Calculated properties

Crystal; Space group; Case; Theory; Result
V; Im-3m; -; HISS; average DOS within approximately ±0.4 eV of the Fermi level 1.230 states/eV per atom
Zr4GaC; P4/mcc; -; PBEsol; average DOS within approximately ±0.4 eV of the Fermi level 0.905 states/eV per atom
WPd12In3; P4/mmm; neutral vacant Pd site (VPd) (site 2 of 5), 32-atom host supercell; MS-B86bl; average DOS within approximately ±0.4 eV of the Fermi level 0.507 states/eV per atom
Mg2Rh; I4/mcm; Li substituting for Mg (LiMg), 1/16 substitution; HSE06; average DOS within approximately ±0.4 eV of the Fermi level 0.274 states/eV per atom
Nb4Mo3Ir; Pmmm; -; PBEsol; average DOS within approximately ±0.4 eV of the Fermi level 0.615 states/eV per atom
Fe6AlGa2B6; C2/m; -; r2SCAN; "average DOS within approximately ±0.4 eV of the Fermi level 0.238 states/eV per atom; electron spin polarization in an energy window around E_F 5.05 %; maximum local spin moment 1.615 μB; excess enthalpy over a mechanical mixture of Cmmm Fe2AlB2 and Cmmm Fe2GaB2 -1.419 meV per atom"
YB2C2; P4/mbm; -; PBEsol; average DOS within approximately ±0.4 eV of the Fermi level 0.167 states/eV per atom
LaAl; Cmcm; Cd substituting for Al (CdAl) (4-fold site), 25% Cd substitution; LDA; average DOS within approximately ±0.4 eV of the Fermi level 0.757 states/eV per atom
Sc3Ir2Ga3; P31m; Lu substituting for Sc (LuSc), 1/9 substitution; PBEsol; average DOS within approximately ±0.4 eV of the Fermi level 0.601 states/eV per atom
4Hb-tantalum disulphide; P63/mmc; -; LDA; average DOS within approximately ±0.4 eV of the Fermi level 0.512 states/eV per atom
Ta2MoCo8Ni; P3m1; neutral vacant Ta site (VTa) (next to 10 Co, 3 Ni and 3 Ta), 36-atom host supercell; r²SCAN+rVV10; "average DOS within approximately ±0.4 eV of the Fermi level 1.038 states/eV per atom; electron spin polarization in an energy window around E_F -28.48 %; total magnetic moment per cell 41.02 μB; maximum local spin moment 2.081 μB"
SrMg4Ge3; P4/mmm; K substituting for Sr (KSr), 1/4 substitution; r2SCAN; average DOS within approximately ±0.4 eV of the Fermi level 0.161 states/eV per atom
CaRuCoSi2; I-4m2; -; HSE06; average DOS within approximately ±0.4 eV of the Fermi level 0.362 states/eV per atom
Sc3Ni8Sn; Cm; -; PBEsol; average DOS within approximately ±0.4 eV of the Fermi level 0.870 states/eV per atom
Mg2FeCo3; R-3m; Zn substituting for Co (ZnCo), 1/12 substitution; PBEsol; "average DOS within approximately ±0.4 eV of the Fermi level 1.024 states/eV per atom; electron spin polarization in an energy window around E_F -40.07 %; maximum local spin moment 2.281 μB"
In2AlN2As; P3m1; Si substituting for As (SiAs), 1/4 substitution; PBEsol; average DOS within approximately ±0.4 eV of the Fermi level 0.123 states/eV per atom